First-principles data

Calculations on vanadium incorporated on the tantalum sublattice in GaTa2C MAX phase (P6_3/mmc) (1 in 16) with GGA-PBEsol yield a density of states within about 0.4 eV of the Fermi level of 0.374 states/eV per atom.

With HISS, we obtain for RuVTe3 (R-3) a density of states within about 0.4 eV of the Fermi level of 0.447 states/eV per atom, a spin polarisation near the Fermi level of 7.35 % and a largest spin moment on one atom of 2.720 μB.

With MGGAC, we obtain for phosphorus incorporated on the selenium sublattice (site 2 of 4) in Ta7Se12 (C2/m) (1 in 24) a density of states within about 0.4 eV of the Fermi level of 0.486 states/eV per atom.

Calculations on platinum incorporated on the palladium sublattice in L12 Pd3Ti (4.17% Pt) with GGA-PBEsol yield a density of states within about 0.4 eV of the Fermi level of 0.824 states/eV per atom.